Sn2GeSSe5 [Cm] was studied in PET-OMat-S+D3(BJ) (machine-learned potential), where its shear modulus (VRH average) equals 16.10 GPa, its Young's modulus (Voigt–Reuss–Hill average) equals 41.73 GPa and its ν (Hill average) equals 0.296.